Simulation summary

monoclinic ZrO2 [P21/c], Pd on Zr's site, charge +2, spin 1, about C1 symmetry, nucleus: O with 4 Zr at 2.16 to 2.33 Å, 3.99 Å from the atom with the most spin by DD-PBE0 on HSE06 geometries (remark: a lower, rearranged state exists) => isotropic part of the ¹⁷O hyperfine tensor -3.07 MHz, anisotropic ¹⁷O hyperfine coupling constant b (A∥ = a + 2b) -2.62 MHz, nuclear quadrupole coupling constant of ¹⁷O -0.82 MHz, site spin magnetisation (Voronoi-cell integration) 0.027 electrons
alpha-aluminum oxide [R-3c], Hf on the Al site next to Ca on the Al site, charge -1, spin 1/2, about C3 symmetry, nucleus: O with 3 Al at 1.83 to 1.97 Å and 1 Hf at 2.06 Å, 2.06 Å from the atom with the most spin, mean of 3 alike by HSE06 hybrid DFT => isotropic part of the ¹⁷O hyperfine tensor 1.53 MHz, anisotropic ¹⁷O hyperfine coupling constant b (A∥ = a + 2b) -2.96 MHz, nuclear quadrupole coupling constant of ¹⁷O 2.62 MHz, η$_{EFG}$ 0.88, site spin magnetisation (Voronoi-cell integration) 0.042 electrons, local p-channel spin population (PAW-sphere projection) 0.006 electrons
HZO [Pc], Ti on the Hf site next to Al on the Hf site, polar orthorhombic phase, Hf and Zr in alternate (001) planes, charge -2, spin 1/2, about C1 symmetry, nucleus: O with 2 Zr at 2.09 to 2.22 Å, 1 Al at 2.10 Å and 1 Ti at 2.12 Å, 2.12 Å from the atom with the most spin by PBEsol on HSE06 geometries => isotropic part of the ¹⁷O hyperfine tensor 2.98 MHz, anisotropic ¹⁷O hyperfine coupling constant b (A∥ = a + 2b) -2.26 MHz, site spin magnetisation (Voronoi-cell integration) 0.018 electrons
anatase (titanium dioxide), N on the O site next to N on the O site, charge +1, spin 1/2, about Cs symmetry, nucleus: O with 3 Ti at 1.84 to 1.95 Å, 2.63 Å from the atom with the most spin by HSE06 hybrid DFT (remark: this charge is never the stable one) => isotropic part of the ¹⁷O hyperfine tensor -0.51 MHz, anisotropic ¹⁷O hyperfine coupling constant b (A∥ = a + 2b) -1.33 MHz, nuclear quadrupole coupling constant of ¹⁷O -1.01 MHz, η$_{EFG}$ 0.61, site spin magnetisation (Voronoi-cell integration) 0.008 electrons, local p-channel spin population (PAW-sphere projection) 0.005 electrons
monoclinic HfO2 [P21/c], Si on Hf's site next to Sn on Hf's site, charge -1, spin 1/2, about C1 symmetry, nucleus: O with 2 Hf at 2.01 to 2.11 Å and 1 Sn at 2.07 Å, 2.07 Å from the atom with the most spin by DD-PBE0 on HSE06 geometries (remark: this charge is never the stable one) => isotropic part of the ¹⁷O hyperfine tensor -54.0 MHz, anisotropic ¹⁷O hyperfine coupling constant b (A∥ = a + 2b) -9.95 MHz, nuclear quadrupole coupling constant of ¹⁷O -2.10 MHz, site spin magnetisation (Voronoi-cell integration) 0.062 electrons
HfSiO4 [I41/amd], Si on Hf's site next to Ti on Hf's site, charge +1, spin 1/2, about C1 symmetry, nucleus: O with 1 Si at 1.64 Å and 2 Hf at 2.14 to 2.24 Å, 2.54 Å from the atom with the most spin by PBEsol on HSE06 geometries => isotropic part of the ¹⁷O hyperfine tensor -11.4 MHz, anisotropic ¹⁷O hyperfine coupling constant b (A∥ = a + 2b) -18.1 MHz, site spin magnetisation (Voronoi-cell integration) 0.113 electrons
rutile tin dioxide, Nb on the Sn site next to Al on the Sn site, charge +1, spin 1/2, about Cs symmetry, nucleus: O with 1 Al at 1.93 Å and 2 Sn at 2.10 Å, 2.69 Å from the atom with the most spin, mean of 2 alike by r2SCAN on HSE06 geometries (remark: in a test radical the isotropic part was over 25% off the all-electron value) => isotropic part of the ¹⁷O hyperfine tensor -10.4 MHz, anisotropic ¹⁷O hyperfine coupling constant b (A∥ = a + 2b) -12.2 MHz
β-Ga2O3 [C2/m], Ca on Ga's site next to a vacancy of Ga, charge -1, spin 1/2, on the Ga site with 4 O at a mean 1.84 Å and the Ga site with 6 O at a mean 2.00 Å, about C1 symmetry, nucleus: O with 1 O at 1.30 Å, 1 Ga at 2.18 Å and 1 Ca at 2.37 Å, with the most spin by PBEsol on HSE06 geometries => isotropic part of the ¹⁷O hyperfine tensor -21.2 MHz, anisotropic ¹⁷O hyperfine coupling constant b (A∥ = a + 2b) -75.3 MHz, site spin magnetisation (Voronoi-cell integration) 0.450 electrons
alpha-quartz silica, S on the O site next to Hf on the Si site, charge -1, spin 1/2, about C1 symmetry, nucleus: O with 2 Si at 1.59 to 1.64 Å, 3.82 Å from the atom with the most spin by DD-PBE0 on HSE06 geometries (remark: this charge is never the stable one) => isotropic part of the ¹⁷O hyperfine tensor -17.6 MHz, anisotropic ¹⁷O hyperfine coupling constant b (A∥ = a + 2b) -4.28 MHz, nuclear quadrupole coupling constant of ¹⁷O -5.12 MHz, site spin magnetisation (Voronoi-cell integration) 0.036 electrons
argutite (germania), Ga on the Ge site next to Al on the Ge site, charge -1, spin 1/2, about Cs symmetry, nucleus: O with 2 Ge at 1.86 to 1.87 Å and 1 Al at 1.88 Å, 2.67 Å from the atom with the most spin, mean of 2 alike by PBEsol on HSE06 geometries => isotropic part of the ¹⁷O hyperfine tensor -2.17 MHz, anisotropic ¹⁷O hyperfine coupling constant b (A∥ = a + 2b) -6.42 MHz, nuclear quadrupole coupling constant of ¹⁷O 5.82 MHz, site spin magnetisation (Voronoi-cell integration) 0.038 electrons
magnesium oxide [Fm-3m], Mg vacancy next to N on the O site, charge 0, spin 1/2, about Cs symmetry, nucleus: O with 6 Mg at 1.96 to 2.16 Å, 3.24 Å from the atom with the most spin by DD-PBE0 on HSE06 geometries (remark: this charge is never the stable one) => isotropic part of the ¹⁷O hyperfine tensor -3.72 MHz, anisotropic ¹⁷O hyperfine coupling constant b (A∥ = a + 2b) -2.02 MHz, nuclear quadrupole coupling constant of ¹⁷O -0.50 MHz, site spin magnetisation (Voronoi-cell integration) 0.011 electrons